Formula; Space group; System; Functional; μe in the photodiode [cm²/Vs]; Mobility μp of holes in the photodiode material [cm²/Vs]
CdGaAsS; No. 31; wavelength: 530, thickness: 600, diameter: 10, bias: 0.5, gap: HSE06, bands: semilocal; AMSET (on r2SCAN's bands); 1188.8; 189.3